First-principles data

| Formula | Space group | System | Theory | Remark | Result |
|---|---|---|---|---|---|
| Dy2O3 | Ia-3 | Cu on Dy's site, on the 8a site with 6 O neighbours at a mean 2.28 Å | r²SCAN with HSE06 band edges | such peaks were too low in GaN; this method missed its lab check on levels | luminescence peak if a centre of charge -2 captures a hole radiatively 1.77 eV |
| Si<sub>2</sub>CN<sub>4</sub> | Aea2 | Cr<sub>Si</sub> | r²SCAN with HSE06 band edges | such peaks were too low in GaN; this method missed its lab check on levels | luminescence peak if a centre of charge -1 captures a hole radiatively 1.99 eV |
| wurtzite BeO | P6<sub>3</sub>mc | Pt<sub>i</sub> | r²SCAN with HSE06 band edges | a lower state may be missing; such peaks were too low in GaN | free-to-bound emission peak (radiative electron capture, initial q = +1) 4.82 eV |
| body-centered tetragonal NbO<sub>2</sub> | I4<sub>1</sub>/a | C<sub>O</sub>, 16f Wyckoff site, 3 Nb neighbours, mean distance 2.04 Å | r²SCAN with HSE06 band edges | a lower state may be missing; a charge may not be stable; such peaks were too low in GaN | luminescence peak if a centre of charge -1 captures a hole radiatively 0.54 eV |